Formula; Space group; Theory; Remark; Energy of mixing from NaHgI3 and LiHgI3 in the C2/m structure [meV/atom]
Hg₂I₆LiNa; Cm, no. 8; PBE0-1/3; doubtful: it includes the strain energy of another functional's geometry; 2.848